Computed values

crystal & space group & case & method & remark & result \\
\hline
BaCuMnSe$_3$ & No. 63 & (110) facet, 3.8 Å thick film & GGA-PBEsol & - & CBM depth below vacuum 4.28 eV \\
Hf$_5$AlPb$_2$ & No. 140 & (101) facet, 9.8 Å thick film & r2SCAN meta-GGA & - & E$_{vac}$ − E$_F$ 3.75 eV \\
BaMgAuAg & No. 160 & - & GGA-PBEsol & - & ΔE$_f$ -0.45 eV/atom \\
AlB2-type ThSi$_2$ & - & - & HSE06 hybrid DFT & - & density of electronic states g(E) within roughly 0.2 eV on either side of the Fermi level 0.376 states/eV per atom; average Fermi velocity 7.801 10⁵ m/s \\
6H-Ba$_4$Ta$_2$O$_9$ & No. 176 & - & B3PW91 & - & theoretical largest energy gap near the Fermi level 5.952 eV; theoretical energy gap between occupied and unoccupied states 5.952 eV \\
MgZrPdCu & No. 216 & (110) facet, 6.8 Å thick film & optB88-vdW & doubtful: it includes the strain energy of another functional's geometry & γ$_{surf}$ 1.46 J/m2 \\
Mg$_4$Se$_3$O & No. 221 & - & HSE06 hybrid DFT & - & theoretical band gap 2.49 eV \\
IrRhIn$_2$ & No. 123 & - & HSE06 hybrid DFT & - & density of electronic states g(E) within roughly 0.4 eV on either side of the Fermi level 0.323 states/eV per atom \\
Pd$_4$Te & No. 114 & (001) facet, 11.5 Å thick film & r2SCAN meta-GGA & - & E$_{vac}$ − E$_F$ 4.71 eV \\
SrMg5Se5S & Cm & - & HSE06 hybrid DFT & doubtful & conduction-band effective mass 0.38 m₀ \\
RuLaBa2O6 & P-1 & Cl_O center (site 1 of 3), 1 in 24 & r2SCAN+D3(BJ) & not the ground state & M$_{tot}$ per cell 11 μ_B; maximum spin magnetic moment on a single atom 1.675 μ_B \\
double perovskite Ca$_2$ScOsO$_6$ & - & (010) facet, 11.2 Å thick film & r2SCAN meta-GGA & not the ground state & CBM depth below vacuum 4.12 eV \\
Pd2CeSi2 & I4/mmm & (100) slab, 4.1 Å film & PBEsol+SOC & - & density of electronic states g(E) within roughly 0.2 eV on either side of the Fermi level 2.044 states/eV per atom; maximum spin magnetic moment on a single atom 0.561 μ_B; magnitude of the largest atomic orbital magnetic moment 0.640 μ_B \\
HfTiInN & P-3m1 & neutral Hf-on-Ti antisite, 32-atom cell, from the pure elements & HSE06 hybrid DFT & doubtful: it includes the strain energy of another functional's geometry & defect formation energy 0.22 eV \\
Ca$_2$GaSi & No. 38 & (110) facet, 8.9 Å thick film & GGA-PBEsol & - & E$_{vac}$ − E$_F$ 3.37 eV \\
W$_3$Mo$_3$Ni$_2$ & No. 99 & neutral W on the Ni site ($\mathrm{W_{Ni}}$) (next to 4 Mo and 8 W), relative to the pure elements, supercell of 32 atoms & GGA-PBEsol & - & defect formation energy 1.58 eV \\